At the DFT (LDA) level, SnSe (Imm2, orthorhombic) (remark: doubtful: it includes the strain energy of another functional's geometry) shows a formation energy of -0.42 eV per atom. In experiments on SnSe (Pnma), the formation enthalpy is -88.6 kJ/mol. According to OFR2, Ag8Cd (I4/mmm, tetragonal) (remark: doubtful: it includes the strain energy of another functional's geometry) has a formation energy of -0.02 eV per atom.